Simulation summary

W vacancy near the interface of h-BN on single-layer WSe2, 3.2 Å into the 2D WSe2 monolayer from interface 2, 6 Se nearest neighbours by HSE06+D3(BJ) (remark: one site in one model; one charge is only metastable; includes a wider rearrangement of the stack; the carrier is trapped on other atoms nearby; not converged with the cell's size; this method missed its lab check) => vertical level above valence band of monolayer WSe2 (charge -2 to -3) 1.97 eV, relaxation energy after the vertical transition (charge -2 to -3) 0.08 eV, vertical level above valence band of monolayer WSe2 (charge -3 to -2) 1.79 eV, relaxation energy after the vertical transition (charge -3 to -2) 0.10 eV, mass-weighted displacement ΔQ between the charge states (-2/-3) 3.6 amu^½ Å